DFT results

α-quartz silica (space group No. 154), Al(Si)-Cu(i) pair, charge -1, spin 1/2, about C2 symmetry, nucleus: O with 2 Si at 1.59 to 1.65 Å, 3.54 Å from the atom with the most spin, mean of 2 alike
functional: DFT-HSE06
remark: this charge is never the stable one
p-projected spin magnetization within the atom's PAW sphere: 0.007 electrons